* ZrPd12Sn3 in P4/mmm: DFT (r2SCAN) mean Bader charge (Zr) 1.83 e, mean Bader charge (Pd) -0.37 e, mean Bader charge (Sn) 0.85 e
* RbFeTeO6 in P312: r2SCAN+U field gradient Vzz (Rb) -7.18 ×10²¹ V/m², field gradient's asymmetry (Rb) 0.00, quadrupole coupling size (Rb) 23.2 MHz, highest NQR line (Rb) 11.6 MHz, field gradient Vzz (Fe) 1.14 ×10²¹ V/m², field gradient's asymmetry (Fe) 0.00
* LiBiF6 in R-3: DFT (r2SCAN) electron effective mass 1.40 m_e
* TlAg2InTe4 in I-4: r2SCAN+rVV10 calculated least direct gap 0.06 eV, calculated band gap with spin-orbit coupling 0.00 eV
* LaCoBN in P4/nmm: DFT (r2SCAN) interband ε2 (3 eV) 9.9, interband ε2 (5 eV) 5.3
* C12H19Ga in P-1: r2SCAN+rVV10 gap slope with pressure -92.4 meV/GPa, calculated gap slope with log volume 0.95 eV, calculated least direct gap slope with log volume 0.77 eV, hydrostatic bulk modulus 10.3 GPa
* La3Ru2Zn9 in Immm: DFT (r2SCAN) width of hyperbolic range 0.00 eV, mean interband ε2 from 800 to 2500 nm 50
* Co3Sb5As in P2/m: DFT (r2SCAN) volume 19.3 Å³/atom
* ZrNi4Sn in F-43m: DFT (r2SCAN) bulk modulus 180 GPa
* Tm10Mn13C18 in I-43m: DFT (r2SCAN) mean Bader basin volume (Tm) 13.2 Å³, mean Bader basin volume (Mn) 11.1 Å³, mean Bader basin volume (C) 12.7 Å³
* Li3GaN2 in Ia-3: DFT (r2SCAN) field gradient Vzz (Li) 0.073 ×10²¹ V/m², field gradient's asymmetry (Li) 0.54, quadrupole coupling size (Li) 0.071 MHz, highest NQR line (Li) 0.037 MHz, field gradient Vzz (Ga) 0.39 ×10²¹ V/m², field gradient's asymmetry (Ga) 0.00
* La2Au2Zn in C2/m: DFT (r2SCAN) unscreened plasma energy of free electrons 2.78 eV, least unscreened plasma energy over polarisations 2.54 eV, lowest plasmon 11.77 eV, plasmonic quality −ε1/ε2 at 633 nm 0.72, sunlight absorbed by an opaque piece 35 %, daylight through a 10 nm film 36 %